First-principles data

crystal & space group & system & method & remark & result \\
\hline
reaction SiHCl2* → SiHCl* + Cl* on CsCl-type RuSi(110) & - & - & non-spin-polarized r2SCAN+rVV10//rev-vdW-DF2 & the same calculation in rev-vdW-DF2 missed its lab check; these minima needn't be the lowest & forward barrier height from the neighboring reactant-side minimum to the saddle point 0.785 eV; reverse activation barrier from the local minimum immediately after the transition state 0.033 eV \\
Al & Fm-3m & Pt_Al & PBEsol + defect scattering theory & - & specific residual resistivity (dilute limit) 2.91 μΩ cm per at.% \\
gas-phase reaction e + MoCl(OH) → OH⁺ + MoCl + 2e & - & - & r2SCAN-D4//ωB97X-D3(BJ) & not checked against measurements & reaction threshold energy from thermochemistry at 0 K 17.00 eV \\
Si0.5Ge0.5(100)-(2×1), with one Cl on each dimer atom & - & etch step (*Ge)SiCl3 → *GeCl + SiCl2(g) (SiCl2 leaving; once the site has reacted with 2 Cl2), at the Si that starts bonded to Cl at 2.07, Cl at 2.07, Cl at 2.08, Cl at 2.69 and Ge at 2.55 Å, whose 2.07 Å bond breaks, whose 2.55 Å bond breaks, 1.22 nm² cell & r2SCAN+rVV10 & this method missed its lab check on barriers; includes the strain of a crowded layer; one random arrangement of the alloy; other bonds change too & overall activation energy (maximum energy rise from any state to any later state, desorption included) 1.26 eV \\